First-principles data

Hg4CdTeSe4 (I-4m2) by r2SCAN+rVV10 → mass per unit volume 7.52 g cm⁻³
Y2Co3Al (R-3m) by r²SCAN → mean atomic spin moment of cobalt including its induced spin density 1.31 Bohr magnetons
SrTi(PO4)2 (C2/m) by HSE06 → calculated band gap Eg 4.35 eV [experiment: SrTi(PO4)2 (phase not stated): optical gap 3.6 eV (UV absorption edge, UV-Vis absorption)]
ScMnPdPt (Pmmm) by r²SCAN → largest on-site spin moment (sphere-integrated) 4.06 Bohr magnetons
NiGaV3Se8 (R3m) by r²SCAN → band center ε_3d − E_VBM of occupied V states -2.34 eV, 4p-projected electron count per Se site in the occupied bands 4.5, band center ε_4p − E_VBM of occupied Se states -3.42 eV
Ba2InBiO (P21/m) by r2SCAN+rVV10 → elastic modulus c44 29.9 GPa, elastic modulus c55 10.9 GPa, elastic modulus c66 21.4 GPa, elastic modulus c15 2.9 GPa, elastic modulus c25 -1.0 GPa, elastic modulus c35 4.3 GPa
C2H4AgN5O5 (Cc) by r2SCAN+rVV10 → mean Bader atomic volume of silver 19.5 Å3, mean Bader atomic volume of carbon 4.0 Å3, mean Bader atomic volume of oxygen 14.6 Å3, mean Bader atomic volume of nitrogen 10.4 Å3, mean Bader atomic volume of hydrogen 2.7 Å3
CsRb2Tl3F6 (C2/m) by r²SCAN → absolute value of the nuclear quadrupole coupling constant of rubidium 10.4 MHz, highest pure quadrupole resonance frequency of rubidium 5.19 MHz
Pb4LaSb3O13 (R3m) by r2SCAN shifted to the HSE06 gap → E_onset (direct absorption, α = 1/μm) 2.88 eV, calculated excess of the optical onset over the energy gap 0.33 eV, E_onset (direct absorption, α = 10/μm) 3.87 eV, direct absorption coefficient at 589 nm 0.00 per μm, ideal solar cell efficiency for a 0.5 μm thick absorber with direct absorption only 5.1 %
Hf3Zr2Mn (Cmmm) by r²SCAN → density of states at the Fermi level with spin-orbit coupling 0.53 per eV per atom, cohesive energy with SOC 5.39 eV per atom
Sr7Sn3O2 (Cmmm) by r²SCAN → average QTAIM charge of Sr 1.33 e, average QTAIM charge of Sn -2.06 e, average QTAIM charge of O -1.56 e
Ni3SiP (Pmc21) by r²SCAN → first-neighbor distance r(Ni–P) 2.15 angstrom, first-neighbor distance r(Ni–Si) 2.25 angstrom
WNi2Si3 (Pmc21) by r²SCAN → imaginary dielectric function ε2 (interband only) at 3 eV 15, imaginary dielectric function ε2 (interband only) at 5 eV 14
Rb2KSnBr5 (Cmc21) by r2SCAN+rVV10 → 4p-projected electron count per Rb site in the occupied bands 6.0, band center ε_4p − E_VBM of occupied Rb states -10.61 eV, 3p-projected electron count per K site in the occupied bands 6.0, band center ε_3p − E_VBM of occupied K states -13.38 eV, 5s-projected electron count per Sn site in the occupied bands 1.9, band center ε_5s − E_VBM of occupied Sn states -5.33 eV
Ca4Ir (I41/amd) by r²SCAN → imaginary dielectric function ε2 (interband only) at 0.5 eV 41, imaginary dielectric function ε2 (interband only) at 0.75 eV 43, imaginary dielectric function ε2 (interband only) at 1 eV 43, imaginary dielectric function ε2 (interband only) at 1.25 eV 21, imaginary dielectric function ε2 (interband only) at 1.5 eV 12, imaginary dielectric function ε2 (interband only) at 2 eV 7.0
LaNiPdSnSb (P4/nmm) by r²SCAN → abs. cross section per particle volume (small sphere in water, 400–700 nm) 19 μm²/μm³, abs. cross section per particle volume (small sphere in water, 700–1350 nm) 8.1 μm²/μm³